Relaxed structures from a DFT study of Rh on Mg's site in MgZnSe2 (P-4m2)

They can include metastable forms and reference structures, such as a clean host or a free molecule. Learned potentials proposed many of the starting structures, and made any amorphous part.

A periodic cell (Mg11RhSe24Zn12, charge -2, net moment 1 μB), relaxed in DD-RSH-CAM:
48
Lattice="-4.0806 -8.1612 -5.8158 4.0806 -8.1612 5.8158 -8.1612 4.0806 5.8158" pbc="T T T"
Zn -2.145 -6.119 -2.901
Zn -6.111 -5.998 -2.871
Se -6.139 -8.068 -1.503
Se -2.081 -4.045 -1.489
Se -1.99 -12.277 -1.434
Se -2.009 -8.144 -1.443
Se -6.207 -4.002 -1.423
Mg -4.101 -8.195 -0.008
Mg -8.342 -4.094 -0.003
Mg -4.114 -4.062 0.032
Mg -0.02 -4.015 0.015
Mg 0.032 -12.388 0.069
Mg 0.024 -8.178 0.055
Rh -0.488 -0.298 0.206
Se -0.054 -14.422 1.526
Se -0.034 -10.264 1.495
Se -4.111 -10.23 1.514
Se -8.078 -6.131 1.514
Se -4.034 -6.14 1.503
Se -0.03 -6.099 1.473
Se -8.223 -2.063 1.542
Se -4.17 -2.024 1.507
Se 0.228 -2.191 1.666
Zn -1.921 -1.052 2.093
Zn -2.066 -10.171 2.923
Zn 2.002 -10.139 2.931
Zn -6.051 -6.145 2.918
Zn -6.168 -2.052 2.934
Zn -6.147 -10.317 2.979
Zn -10.048 -6.134 3.017
Zn -2.011 -6.045 3.002
Se 1.949 -8.063 4.196
Se -6.112 -8.198 4.326
Se -2.047 -8.146 4.335
Se -6.108 -4.108 4.342
Se -2.036 -3.986 4.255
Se -6.153 0.008 4.296
Se -6.377 -12.258 4.446
Mg -4.076 -8.183 5.845
Mg 0.066 -8.137 5.826
Mg -3.99 -4.111 5.784
Mg -0.06 -4.111 5.771
Mg -4.101 -0.002 5.788
Se -4.113 -6.132 7.336
Se -4.059 -2.042 7.287
Se -0.029 -6.099 7.37
Zn -6.125 -1.977 8.654
Zn -2.075 -6.026 8.781

A periodic cell (Mg11RhSe24Zn12, charge -3), relaxed in DD-RSH-CAM with forces of up to 0.15 eV/Å left:
48
Lattice="-4.0806 -8.1612 -5.8158 4.0806 -8.1612 5.8158 -8.1612 4.0806 5.8158" pbc="T T T"
Zn -2.208 -6.144 -2.926
Zn -6.072 -6.019 -2.924
Se -6.184 -8.067 -1.517
Se -2.174 -4.084 -1.545
Se -6.235 -4.021 -1.455
Se -1.934 -12.283 -1.394
Se -1.976 -8.086 -1.365
Mg -0.163 -3.267 -0.207
Mg -4.136 -8.204 -0.027
Mg -8.36 -4.116 -0.013
Mg -4.153 -4.071 0.038
Mg 0.061 -12.419 0.134
Rh -0.481 -0.637 0.129
Mg 0.035 -8.039 0.157
Se 0.001 -5.864 1.391
Se -0.055 -14.538 1.45
Se -4.136 -10.241 1.522
Se -0.042 -10.231 1.461
Se -4.02 -6.156 1.513
Se -8.04 -6.132 1.53
Se -8.26 -2.079 1.531
Se -4.259 -2.053 1.539
Se 0.281 -2.158 1.936
Zn -1.94 -1.099 2.04
Zn -2.063 -10.17 2.906
Zn 1.984 -10.154 2.934
Zn -6.021 -6.16 2.948
Zn 1.975 -6.057 2.851
Zn -1.913 -6.039 2.94
Zn -6.182 -10.377 3.011
Zn -6.239 -2.061 2.973
Zn -9.934 -6.078 3.121
Se 2.073 -8.097 4.187
Se -6.098 -8.233 4.342
Se -1.979 -8.147 4.32
Se -2.052 -4.025 4.283
Se -6.21 0.017 4.326
Se -6.133 -4.123 4.384
Se -6.417 -12.354 4.457
Mg -0.038 -4.11 5.749
Mg -4.025 -8.204 5.821
Mg 0.183 -8.214 5.808
Mg -4.002 -4.128 5.812
Mg -4.138 -0.006 5.798
Se -4.11 -6.172 7.33
Se 0.002 -6.129 7.319
Se -4.075 -2.049 7.304
Zn -2.03 -6.08 8.742
